formula; case; functional; remark; mean travel of the anions relative to the cations [Å]; effective charge of an anion over its travel [e]
polar orthorhombic (Pca21) HfO2 with La on 6.25% of the cation sites and compensating vacancies on 1.56% of the O sites; (111) film at -2% biaxial strain, one quasi-random Hf30La2O63 cell, uniform polarization reversal through the tetragonal structure; r2SCAN+rVV10; -; 0.530; -1.95
C-doped Pca2₁ HfO2 with C substituting on 1.56% of the anion sublattice and compensating O vacancies on 1.56% of O sites; mechanically free Hf32CO62 cell, single-domain switching by way of Pbcm, oxygen traversing the cation layers; r2SCAN+rVV10; -; 0.739; -2.11
polar orthorhombic (Pca21) Hf0.25Zr0.75O2 with Ca on 6.25% of the cation sites and compensating vacancies on 3.12% of the O sites; stress-free, single Zr23Hf7Ca2O62 special quasirandom structure, collective polarization reversal through the Pbcm intermediate with oxygen crossing the cation planes; r2SCAN+rVV10; -; 0.706; -1.98
Hf0.5Zr0.5O2 (polar orthorhombic, No. 29) doped with La and P on 3.12% and 3.12% of the cation sites respectively; fully relaxed, one Hf15Zr15LaPO64 SQS, uniform switching through the tetragonal P4_2/nmc structure; r2SCAN+rVV10; -; 0.453; -1.94
ZrO2 (polar orthorhombic, No. 29) doped with Ba and Mo on 3.12% and 3.12% of the cation sites respectively; stress-free, single Zr30BaMoO64 special quasirandom structure, collective polarization reversal through the Pbcm intermediate with oxygen crossing the cation planes; r2SCAN+rVV10; -; 0.713; -2.03
AlN (wurtzite), Mg content 16.7% and Si content 16.7% of cation sites; (0001) film, -2% biaxial strain, Al32Mg8Si8N48 SQS cell, homogeneous polarization switching via the h-BN-like structure; r2SCAN+rVV10; -; 1.246; -2.94
polar orthorhombic (Pca21) Hf0.5Zr0.5O2 with Ba on 3.12% of the cation sites and compensating vacancies on 1.56% of the O sites; film orientation (001), biaxial strain -1%, one Zr16Hf15BaO63 SQS, switching path: uniform, via Pbcm, oxygen through the cation planes; r2SCAN+rVV10; -; 0.662; -2.01
polar orthorhombic (Pca21) ZrO2 with Eu on 6.25% of the cation sites and compensating vacancies on 1.56% of the O sites; stress-free, single Zr30Eu2O63 special quasirandom structure, collective polarization reversal through the Pbcm intermediate with oxygen crossing the cation planes; r2SCAN+rVV10; -; 0.739; -2.00
HfO2 (polar orthorhombic, No. 29) doped with Mg and Nb on 6.25% and 12.5% of the cation sites respectively; fully relaxed, one Hf26Nb4Mg2O64 SQS, uniform switching through the tetragonal P4_2/nmc structure; r2SCAN+rVV10; the tetragonal structure is distorted; 0.555; -1.96
HfO2 (polar orthorhombic, No. 29) doped with Y and W on 12.5% and 6.25% of the cation sites respectively; stress-free, single Hf26Y4W2O64 special quasirandom structure, collective polarization reversal through the Pbcm intermediate with oxygen crossing the cation planes; r2SCAN+rVV10; -; 0.728; -2.05
HfO2 (polar orthorhombic, No. 29) doped with Sc and Mo on 12.5% and 6.25% of the cation sites respectively; stress-free, single Hf26Sc4Mo2O64 special quasirandom structure, collective polarization reversal through the Pbcm intermediate with oxygen crossing the cation planes; r2SCAN+rVV10; -; 0.720; -2.05
polar orthorhombic (Pca21) ZrO2 with Al on 6.25% of the cation sites and compensating vacancies on 1.56% of the O sites, with the dopants filling adjacent cation planes in turn, normal to the polar phase's b axis; stress-free, Zr30Al2O63 cell, uniform polarization reversal with oxygen crossing the cation planes, through Pbcm; r2SCAN+rVV10; -; 0.802; -2.00
Pca21 ZrO2 with N replacing 3.12% of the anions and Cl replacing 3.12% of the anions; mechanically free Zr32O60N2Cl2 cell, single-domain switching by way of Pbcm, oxygen traversing the cation layers; r2SCAN+rVV10; -; 0.674; -2.00
polar orthorhombic (Pca21) ZrO2 with Ga on 6.25% of the cation sites and compensating vacancies on 1.56% of the O sites; Zr30Ga2O63 SQS (one configuration), (001) film strained biaxially by -3%, collective polarization reversal, o-t-o path; r2SCAN+rVV10; -; 0.534; -2.09
ZrO2 (polar orthorhombic, No. 29) doped with Mg and W on 6.25% and 6.25% of the cation sites respectively; fully relaxed, one Zr28Mg2W2O64 SQS, uniform switching through the tetragonal P4_2/nmc structure; r2SCAN+rVV10; -; 0.553; -2.00
polar orthorhombic (Pca21) HfO2 with Al on 6.25% of the cation sites and W on 3.12% of the cation sites; stress-free, one quasi-random Hf29Al2WO64 cell, uniform polarization reversal with the polar and spacer layers swapping roles; r2SCAN+rVV10; -; 0.485; -1.93
polar orthorhombic (Pca21) Hf0.5Zr0.5O2 with Er on 6.25% of the cation sites and compensating vacancies on 1.56% of the O sites; film orientation (001), biaxial strain 0%, one Hf15Zr15Er2O63 SQS, switching path: uniform, via Pbcm, oxygen through the cation planes; r2SCAN+rVV10; -; 0.706; -2.02
Hf0.5Zr0.5O2 (polar orthorhombic, No. 29) doped with La and W on 6.25% and 3.12% of the cation sites respectively; stress-free, single Zr15Hf14La2WO64 special quasirandom structure, collective polarization reversal through the Pbcm intermediate with oxygen crossing the cation planes; r2SCAN+rVV10; -; 0.712; -2.03
HfO2 (polar orthorhombic, No. 29) doped with Y and V on 6.25% and 6.25% of the cation sites respectively; zero external stress, one special quasi-random Hf28Y2V2O64 cell, domain-wall-free switching with interchange of the spacer and polar layers; r2SCAN+rVV10; -; 0.499; -1.93
HfO2 (polar orthorhombic, No. 29) doped with Ba and W on 3.12% and 3.12% of the cation sites respectively; stress-free, single Hf30BaWO64 special quasirandom structure, collective polarization reversal through the Pbcm intermediate with oxygen crossing the cation planes; r2SCAN+rVV10; -; 0.696; -2.05
polar orthorhombic (Pca21) Hf0.5Zr0.5O2 with Cr on 12.5% of the cation sites and compensating vacancies on 3.12% of the O sites; stress-free, single Hf14Zr14Cr4O62 special quasirandom structure, collective polarization reversal through the Pbcm intermediate with oxygen crossing the cation planes; r2SCAN+rVV10; -; 0.808; -2.05